{"compound": "amorphous In2O3 (a-In2O3)", "system": "O atom (bonded to 4 In at 2.11 to 2.23 Å), defect-free, quenched sample 1", "method": "r2SCAN with semicore states", "remark": "such values missed their lab check; a learned potential made the glass; the sign means little, as η is near 1", "nuclear quadrupole coupling constant C_Q of ¹⁷O [MHz]": -2.08}